{"formula": "a-In₂O₃", "case": "In atom (bonded to 5 O at 2.03 to 2.42 Å), defect-free, melt-quenched sample 6", "xc": "LAK on r²SCAN geometries", "remark": "such values missed their lab check, which had only other elements; a learned potential made the glass", "¹¹⁵In NMR quadrupolar coupling parameter C_Q [MHz]": 133}
{"formula": "IGZO", "sg": "P2/m, No. 10", "case": "vacancy-vacancy pair (Vac_O–Vac_O), Ga and Zn ordered in rows, charge +1, spin 1/2, on the O site with 3 In and 1 Zn at a mean 2.12 Å and the O site with 3 In and 1 Zn at a mean 2.12 Å, about C2h symmetry, nucleus: Zn with 4 O at 1.93 to 2.17 Å, 3.75 Å from the atom with the most spin, mean of 2 alike", "xc": "DD-PBE0 on HSE06 geometries", "remark": "this charge is never the stable one; the isotropic part lacks core polarization", "isotropic part of the zinc-67 hyperfine coupling [MHz]": 16.9, "⁶⁷Zn anisotropic hyperfine constant b (A∥ = a + 2b) [MHz]": 2.10}
{"formula": "4H-silicon carbide", "case": "carbon-site beryllium, 4H polytype, charge +3, spin 1/2, on the quasi-cubic site of C, about C1 symmetry, nucleus: Si with 3 C at 1.82 to 1.89 Å and 1 Be at 2.24 Å, 3.4 Å from the atom with the most spin", "xc": "hybrid DFT (HSE06)", "remark": "the isotropic part lacks core polarization", "²⁹Si isotropic hyperfine coupling constant [MHz]": -105, "axial component b of the ²⁹Si hyperfine tensor (A∥ = a + 2b) [MHz]": -25.5}
{"formula": "α-cristobalite SiO2(101) with 4.9 F per nm², then modified (added HF: 3.7 per nm²)", "case": "recoil ejection of OSiF2(OH) from the surface, kick along the outward normal to the group OSiF2(OH) as a whole, which has 1 O-Si bond to the surface and whose O lies 2.60 Å below the highest atom, 1.63 nm² cell at 0 K, one trajectory after a recoil of 12.48 eV", "xc": "r²SCAN molecular dynamics", "force pulling the OSiF₂(OH) fragment back toward the surface at 11.8 fs [eV/Å]": 4.81, "force pulling the OSiF₂(OH) fragment back toward the surface at 22.3 fs [eV/Å]": 5.22, "force pulling the OSiF₂(OH) fragment back toward the surface at 36.19 fs [eV/Å]": 5.51, "force pulling the OSiF₂(OH) fragment back toward the surface at 53.39 fs [eV/Å]": 5.05, "force pulling the OSiF₂(OH) fragment back toward the surface at 80.6 fs [eV/Å]": 1.30, "force pulling the OSiF₂(OH) fragment back toward the surface at 116.47 fs [eV/Å]": 0.10}